DFT results

[mBJ] rock-salt NaF (Fm-3m): mean electron effective mass = 0.69 m_e